PdPtNi6 in #25 by DFT (PBEsol) => DOS near E_F (about ±0.2 eV) 1.818 states/eV per atom, spin polarization near the Fermi level -78.73 %, maximum spin magnetic moment on a single atom 0.743 Bohr magnetons
W2IrPt in #25, -1.5% (100) biaxial strain by DFT (r2SCAN) => DOS near E_F (about ±0.2 eV) 0.461 states/eV per atom, average band velocity magnitude at E_F 5.422 10⁵ m/s, energy relative to the unstrained structure 15.15 meV per atom, average in-plane normal stress (+ tensile, − compressive) -10.95 GPa
Hf2Zr2Si3Ge in #6 by DFT (PBE) => DOS near E_F (about ±0.2 eV) 0.264 states/eV per atom
CaF2-type NiSi2 by DFT (PBEsol) => DOS near E_F (about ±0.2 eV) 0.298 states/eV per atom, average band velocity magnitude at E_F 6.648 10⁵ m/s, G_VRH 52.24 GPa, isotropic Young's modulus in the Voigt–Reuss–Hill (VRH) scheme 141.2 GPa, elastic tensor component C11 198.6 GPa, elastic tensor component C12 138.7 GPa